Simulation summary

uncovered Cu(111) substrate, one impact of a neutral 35 eV Ar atom, incident along the normal, on a line that passes 0.71 Å from Cu at the top and 1.90 Å from Cu at the top, slab at 0 K, at the moment of the greatest force on the projectile / r2SCAN+rVV10 on r2SCAN geometries (remark: not checked against measurements; one trajectory, not a mean) / system potential energy measured from that of the unperturbed target and the free projectile 18.12 eV
uncovered Mo(110) substrate, one impact of a neutral 25 eV Ar atom, incident along the normal, on a line that passes 0.87 Å from Mo at the top and 0.84 Å from Mo 2.1 Å below the top, slab at 0 K, at the moment of the greatest force on the projectile / r2SCAN meta-GGA (remark: not checked against measurements; one trajectory, not a mean) / system potential energy measured from that of the unperturbed target and the free projectile 14.70 eV